MgF₂(110) facet, reaction Mg* + pyridine(g) → Mg(py)* (py = pyridine) at a top Mg atom (originally bonded to 5 F), 1.58 nm² cell by ωB97M-V//r2SCAN+rVV10 (remark: not checked against measurements) -> ligand-uptake reaction energy -1.50 eV
gas-phase DI process GeH₂(C₂H₄) + e⁻ → C₂H₄ + [GeH₂]⁺ (loosely bound adduct of its fragments) + 2 e⁻ by ωB97M-V//ωB97X-D3(BJ) (remark: not checked against measurements) -> thermodynamic threshold (T = 0 K) 9.40 eV
P42/nmc tetragonal ZrO₂, Ba on 3.12% of cation sites, compensating O vacancies on 1.56% of O sites, clamped to the polar phase's (111) plane at 0% biaxial strain, in its own lowest orientation, one quasi-random Zr31BaO63 cell by r2SCAN (remark: not checked against measurements) -> calculated E_g (counting any defect levels) 4.4 eV
ordered Mg₀.₅Zn₀.₅Ag (Fm-3m, No. 225) by r2SCAN (remark: not checked against measurements) -> ρλ at constant λ 8.82 ×10⁻¹⁶ Ω m²
beta-gallium oxide (C2/m, No. 12), Al_Ga-Oᵢ complex, charge -1, spin 1/2, on the Ga site with 6 O at a mean 2.00 Å, about C1 symmetry, nucleus: Ga with 6 O at 1.93 to 2.15 Å, 2.54 Å from the atom with the most spin by HSE06 (remark: this charge is never the stable one) -> C_Q(⁶⁹Ga) 20.5 MHz, EFG asymmetry parameter η 0.66, integrated spin magnetization in the atom's Voronoi volume -0.005 electrons, net s-electron spin within the atom's projector augmented-wave sphere -0.002 electrons, p-projected spin magnetization within the atom's PAW sphere -0.003 electrons, d-orbital spin population in the atom's PAW sphere -0.001 electrons
dissociation step *C₂H₅ → *CH₃ + *CH₂ on the (111) facet of Cu by optB88-vdW//rev-vdW-DF2 (remark: the same calculation in rev-vdW-DF2 missed its lab check) -> forward activation barrier from the adsorbed reactant 1.58 eV
gas-phase reaction BMe2(OH) → BMe2 + OH by PBE0-D3(BJ) (remark: not checked against measurements) -> bond-breaking enthalpy at 298 K 604.7 kJ mol⁻¹, reaction entropy change at 298 K, 1 bar 163 J/(mol K)
iron monoaluminide (FeAl) (Pm-3m, No. 221), (100) cleavage, cut between atomic planes 1.42 Å apart, with Fe outermost on one side and Al on the other by r2SCAN (remark: a lower, probably false magnetic state was set aside) -> number of broken bonds per unit area 74.4 per nm², longitudinal modulus along the plane normal 299 GPa
W(CO)6 adsorbed on Si(100)-(2×1), with one OH and one H on each dimer, and every OH on the same side of the row, coverage 0.85 per nm², intact by r2SCAN+rVV10 -> sum of the net atomic Bader charges over the adsorbate -0.05 e, E_vac(after adsorption) − E_vac(before adsorption) 0.04 eV
the reaction C2H5* → C2H4* + H* on Al-terminated γ-TiAl(110) by rev-vdW-DF2 -> C–H distance in the transition state, breaking bond 1.50 angstrom, absolute value of the transition-state imaginary frequency, frozen slab 918 cm⁻¹, net charge on the adsorbate at the saddle point (Bader partitioning) -0.89 e, zero-point vibrational energy correction to the forward reaction barrier -0.15 eV
pair of neutral Sn and Xe atoms in vacuum, lowest electronic state found, head-on collision, by centre-of-mass energy by scalar-relativistic ωB97M-V (remark: not checked against measurements) -> closest-approach distance at 1000 eV 0.743 angstrom, closest-approach distance at 3000 eV 0.533 angstrom
low quartz (silica), F_O-V_Si complex, charge 0, C1 symmetry, local vibrational mode: the highest of 2, mainly a stretch of O-O, in a phonon gap by r2SCAN (remark: its lab check passed, but had no case like this) -> harmonic ¹⁶O → ¹⁸O isotope shift for the defect O atom -16.0 cm⁻¹, harmonic mode shift Δν upon ¹⁸O labeling of one ¹⁶O site 1.48 Å away from the defect O -23.9 cm⁻¹
regular Zn–O bond near the interface between amorphous In₃GaZn₂O₈ and amorphous HfO₂ on top of it, 0.9 Å into the amorphous HfO2 from interface 1, total charge 0, reaction: Zn-O + H2 → Zn-H + H-O by HSE06 (remark: one path at one site in one model; the bonds that change differ from those named; not checked against measurements) -> activation energy of the forward reaction 1.08 eV, reverse reaction barrier 1.00 eV, reaction energy 0.08 eV
non-crystalline InGaZnO₄, O atom (neighbours Zn at 1.90 Å (which has 3 O), Zn at 2.00 Å (4 O), Zn at 2.01 Å (4 O), In at 2.18 Å (6 O)), defect-free, quenched sample 8, 1 eV broadening, energy scale calibrated to ZnO's measured peak by LAK with a full core hole on r2SCAN geometries (remark: not checked against measurements; a learned potential made the glass) -> oxygen K-edge photoabsorption cross section at peak 1 of 4 1.00 Mb, cross section at the 2nd of 4 maxima in the O K-edge NEXAFS 1.00 Mb, O K-edge XAS peak height (absolute cross section, 3rd of 4 peaks) 0.45 Mb, O K-edge NEXAFS peak height (absolute cross section, 4th of 4 peaks) 0.40 Mb
H₂ on H-precovered Ru(0001) (13.8 H/nm²), 1.02 nm² cell by optB88-vdW//rev-vdW-DF2 (remark: the same calculation in rev-vdW-DF2 missed its lab check on clean surfaces) -> binding energy to the surface (negative if bound) -0.14 eV
Si-O bond breaking by OH⁻(aq) in SiO₂ modeled as a Si(OSiH₃)(OH)F-OSiH₃ cluster, 3 further explicit waters, etchant at 1 mol/L, associative path by ωB97M-V/C-PCM//B3LYP-D4 (remark: this method missed its lab check) -> G(reactant complex) − G(separated reactants) at 25 °C -27.9 kJ mol⁻¹, ΔG‡(TS1) vs. separated reactants (Si–O formation, 25 °C) 26.0 kJ mol⁻¹, ΔG(separated reactants → intermediate adduct) at 25 °C -33.3 kJ mol⁻¹, G(TS2) − G(separated reactants) for the Si–O bond-breaking step at 25 °C 3.6 kJ mol⁻¹, free energy of the product complex with respect to the isolated reactants at 25 °C -23.3 kJ mol⁻¹
Ir(111) with adsorbed BCl₃ by rev-vdW-DF2 -> change in zero-point energy upon adsorption -0.01 eV, Bader net charge Q_ads -0.22 e, ΔΦ upon adsorption (1 adsorbate per 1.03 nm²) -0.01 eV, highest adsorbate normal-mode frequency (harmonic approximation) 762 cm⁻¹
bare W(110) slab, reaction C6H18NSi2* + H2O → SiMe3(NHSiMe3) + OH* at a full inhibitor layer of hexamethyldisilazane (bound by SiMe3(NHSiMe3) → Si2C6H18N* + ½ H2; 2.0 per nm²), 1.48 nm² cell, gas at 10 Pa by transition-state theory on rev-vdW-DF2//r2SCAN+rVV10 (remark: r2SCAN+rVV10 missed its lab check on layers' densities and losses; some of the layer's molecules broke further as it was packed) -> Arrhenius activation energy for product desorption into the gas phase at 250 °C 0.73 eV, log10 k in s⁻¹ for the product desorption step at 250 °C 11.7
zeta-niobium pentoxide, Tiᵢ by DD-RSH-CAM (remark: a lower state may be missing; this method missed its lab check on levels) -> ZPL position for hole capture by a center of charge +3 3.79 eV, reorganization energy for hole capture by the q = +3 defect 1.34 eV, average phonon energy ⟨ħω⟩ for hole trapping at a defect of charge +3 76 meV, lower-bound estimate of the Huang–Rhys parameter S for hole trapping in charge state +3 17.7, classical activation barrier to radiationless hole capture at a centre of charge +3 1.11 eV, emission peak energy for radiative hole capture in charge state +3 2.44 eV
orthorhombic palladium monogermanide, r2SCAN structure, axes b < a < c by r2SCAN with spin–orbit coupling -> a-axis ρ₀λ figure of merit in the constant-mean-free-path approximation 13.2 ×10⁻¹⁶ Ω m², product of bulk resistivity and electron mean free path for current along b, with constant mean free path 14.8 ×10⁻¹⁶ Ω m², resistivity–mean free path product for transport along c, constant-λ approximation 19.3 ×10⁻¹⁶ Ω m², resistivity-mean free path product ρλ in the constant-λ approximation (from the orientationally averaged conductivity) 15.3 ×10⁻¹⁶ Ω m²
the reaction Cu(acac)2* → Cu(CH3C(O)CHC(CH2)O)(acac)* + H* on Al-terminated θ-CuAl2(001) precovered with 5.5 CH3 per nm², 1.83 nm² cell, acac: acetylacetonate by r2SCAN+rVV10//rev-vdW-DF2 (remark: the same calculation in rev-vdW-DF2 missed its lab check on clean surfaces' barriers; the surface itself rearranges; the layer rearranges into a higher form than its reference, and a lower one may exist) -> transition-state level on the energy profile, with the gas-phase reactant as zero -2.63 eV, E_TS(covered) − E_TS(clean), both relative to the gas phase 0.73 eV
InGaZnO₄:Ge (R3m, 25% substitution on the In site, [Ge] = 3.1×10²¹ cm⁻³), crystal with Ga and Zn in separate layers, periodic array of neutral dopants, at the undoped r2SCAN lattice, no spin-orbit coupling by LAK on r2SCAN geometries (remark: the same calculation in HSE06 missed its lab check) -> increase in the optical gap ΔE_g,opt (undoped host, rigid bands, equal electron density) 1.960 eV, optical effective mass for the same electron doping modeled by a rigid Fermi-level shift in the undoped host 0.646 mₑ, bare plasma energy for the same number of electrons in the rigid bands of the undoped host 2.56 eV
the reaction Co(EtCp)2(g) + 2 SiH3N(CH3)2(g) → CoSi2(s) + 2 cyclo[C(CHCH3)CHCHCHCH](g) + 2 HN(CH3)2(g) + 3 H2(g) by rev-vdW-DF2 (remark: this method missed its lab check, putting depositions too far uphill) -> ΔE_elec of reaction 0.77 eV, Gibbs reaction energy at 200 °C, all gases at 1 bar each -1.93 eV, Gibbs reaction energy at 300 °C, all gases at 1 bar each -2.44 eV, Gibbs reaction energy at 400 °C, all gases at 1 bar each -2.96 eV
wurtzite AlN alloyed with Zn and Ta at 25% and 12.5% of the cation sites, respectively, stress-free, one quasi-random Al30Zn12Ta6N48 cell, lowest unconstrained path found for polarization reversal in 48 formula units by LDA (remark: not checked against measurements) -> barrier height for polarization switching 73.2 meV per formula unit